VFe (space group Cmmm), keeping the MoFe lattice by DFT (PBE) => electronic DOS in a window of about ±0.4 eV centered on the Fermi energy 1.044 states/eV per atom, highest spin moment of any atom 2.180 μ_B [lab value: unstrained VFe (Pm-3m): ordered moment 0.9 μB (for Fe, ordered alloy, sublattice average, slight atomic disorder, neutron diffraction)]
Cr₂HfTiN₄ (space group P2/m), [100]–[010] shear strain: +3.6% by TPSS (remark: doubtful) => net magnetization 0.5 μB/atom